DFT results

## (100)-oriented ZrO₂ surface (#137), 7.2 Å film
PBE results
remark: doubtful: it includes the strain energy of another functional's geometry
surface formation energy: 0.88 J/m2
experiment: ZrO2 (tetragonal, P42/nmc): mean surface energy = 0.9 J/m² (nanostructure, surface enthalpy, nanocrystalline samples, area from XRD crystallite size, oxide melt solution calorimetry)

## (112̄0)-oriented ordered Ga₀.₅Al₀.₅As₀.₅Sb₀.₅ surface (#156), 8.3 Å film
PBE results
remark: doubtful: it includes the strain energy of another functional's geometry
surface formation energy: 0.42 J/m2

## (100)-oriented rutile VO₂ surface (#136), 6.8 Å film
LDA results
surface formation energy: 1.09 J/m2

## (010)-oriented TiW surface (#65), 4.5 Å film
r²SCAN+rVV10 results
remark: doubtful: it includes the strain energy of another functional's geometry
surface formation energy: 2.92 J/m2

## half-Heusler TiPtGe (F-43m), (110) surface, 8.3 Å film
LDA results
surface formation energy: 2.28 J/m2

## (010)-oriented ordered Mg₀.₅Zn₀.₅O surface (#8), 6.5 Å film
LDA results
surface formation energy: 1.62 J/m2

## anatase TiO2 (I41/amd), (110) surface, 4.0 Å film
PBEsol results
surface formation energy: 1.59 J/m2
experiment: TiO2 (anatase, I41/amd): mean surface energy = 0.7 J/m²

## (010)-oriented TiSi surface (#65), 10.5 Å film
PBEsol results
remark: doubtful: it includes the strain energy of another functional's geometry
surface formation energy: 1.42 J/m2

## (010)-oriented ordered Ge₀.₅Si₀.₅O₂ surface (#65), 12.4 Å film
r2SCAN results
remark: doubtful: it includes the strain energy of another functional's geometry
surface formation energy: 1.28 J/m2

## (010)-oriented IrPtGeSi surface (#11), 7.2 Å film
LDA results
remark: doubtful: it includes the strain energy of another functional's geometry
surface formation energy: 2.00 J/m2

## PtNi2Si6 (P-3m1), (11-20) surface, 7.9 Å film
SevenNet-l3i5 (machine-learned potential) results
surface formation energy: 1.05 J/m2

## Si5C (P3m1), (11-20) surface, 7.2 Å film
r2SCAN results
remark: doubtful: it includes the strain energy of another functional's geometry
surface formation energy: 1.11 J/m2

## InGaN2 (R3m), (11-20) surface, 10.2 Å film
PBE results
surface formation energy: 1.22 J/m2

## (100)-oriented Ru₃Pt surface (#44), 8.1 Å film
r2SCAN results
surface formation energy: 3.10 J/m2

## (112̄0)-oriented HfMoN₂ surface (#187), 7.2 Å film
PET-MAD-S 1.6 (machine-learned potential) results
surface formation energy: 1.23 J/m2

## (010)-oriented CdHgZnTe₃ surface (#44), 4.6 Å film
LDA results
remark: doubtful: it includes the strain energy of another functional's geometry
surface formation energy: 0.28 J/m2

## (101̄1)-oriented Li₂HfN₂ surface (#164), 10.0 Å film
r2SCAN results
remark: doubtful: it includes the strain energy of another functional's geometry
surface formation energy: 2.45 J/m2

## (100)-oriented theta-Al₂Cu surface, 12.1 Å film
PBEsol+D3(BJ) results
remark: doubtful: it includes the strain energy of another functional's geometry
surface formation energy: 2.05 J/m2

## PtPdGe2 (Pmn21), (010) surface, 17.4 Å film
PET-OMat-S (machine-learned potential) results
surface formation energy: 1.16 J/m2

## (010)-oriented m-HfO₂ surface, 5.2 Å film
PET-OMat-S (machine-learned potential) results
surface formation energy: 2.41 J/m2

## CsRbO2 (Imm2), (100) surface, 4.2 Å film
SevenNet-0 (machine-learned potential) results
surface formation energy: 0.22 J/m2

## (100)-oriented ordered Ga₀.₅Al₀.₅N surface (#31), 9.5 Å film
LDA results
remark: doubtful: it includes the strain energy of another functional's geometry
surface formation energy: 2.21 J/m2

## TaSi2 (I4/mmm), (001) surface, 16.3 Å film
PBEsol results
surface formation energy: 2.12 J/m2

## (110)-oriented LiMgAs surface (#216), 11.0 Å film
r2SCAN results
surface formation energy: 0.76 J/m2

## (110)-oriented SrCaPCl surface (#123), 15.2 Å film
revPBE+D3(BJ) results
remark: doubtful: it includes the strain energy of another functional's geometry
surface formation energy: 0.55 J/m2

## (001)-oriented C54-TiSi₂ surface, 8.5 Å film
MACE-MPA-0 (machine-learned potential) results
surface formation energy: 1.75 J/m2

## ZrWTe8 (P422), (100) surface, 6.5 Å film
PET-OMat-S (machine-learned potential) results
surface formation energy: 0.07 J/m2

## (110)-oriented WGe₂ surface (#139), 7.0 Å film
PBEsol results
surface formation energy: 1.92 J/m2

## (010)-oriented ordered WGe₀.₅Si₁.₅ surface (#38), 6.9 Å film
rev-vdW-DF2 results
remark: doubtful: it includes the strain energy of another functional's geometry
surface formation energy: 2.31 J/m2

## (101̄0)-oriented Al₆As₅P surface (#157), 12.1 Å film
PBE results
surface formation energy: 0.65 J/m2

## argutite (GeO₂), (100) facet, 6.6 Å film
TPSS results
remark: doubtful: it includes the strain energy of another functional's geometry
surface formation energy: 0.92 J/m2

## (112̄0)-oriented ordered CuIn₀.₅Al₀.₅O₂ surface (#164), 7.7 Å film
PBE+D3 results
remark: doubtful: it includes the strain energy of another functional's geometry
surface formation energy: 0.97 J/m2